{"compound": "Ge/Pt(111) (single adatom)", "method": "r2SCAN+rVV10", "remark": "the program warned about an electronic state", "distance to the closest Pt atom at the transition state for the easiest surface hop [Å]": 2.37, "height h at the TS of the most favorable hop, above the top atom of the clean surface [Å]": 1.90, "net Bader charge at the saddle point of the lowest-energy hopping path [e]": 0.68, "magnitude of the adatom's Hirshfeld spin moment at the transition state of the lowest-barrier hop [Bohr magnetons]": 0.00}